{"formula": "amorphous InGaZnO₄ quenched at 270 K/ps", "case": "O atom (bonded to 1 In and 2 Ga; 3.71 Å from the defect) at an O vacancy holding one H (charge +1; as H on metal; the missing O was bonded to 1 In, 1 Ga and 2 Zn; nearest metals Ga at 1.9 Å, Zn at 2.4 Å, Zn at 2.5 Å, In at 2.8 Å and Ga at 3.3 Å)", "xc": "LAK on r²SCAN geometries", "remark": "such values missed their lab check; a learned potential made the glass", "C_Q(¹⁷O) [MHz]": 4.95}